DFT results

Within TPSS, a neutral C interstitial (C_i) in A15 triniobium germanide (in the niobium-rich limit, using a cell of 32 atoms) (remark: doubtful: it includes the strain energy of another functional's geometry) is found to have a formation energy E_f of 1.29 eV.